DFT results

- KSb2 in #12: r2SCAN+rVV10 m_e*[010] 0.083 m_e, m_n* at 2° to the bc-plane normal 0.29 m_e, effective mass of electrons at an angle of 2° to the crystallographic c axis 1.2 m_e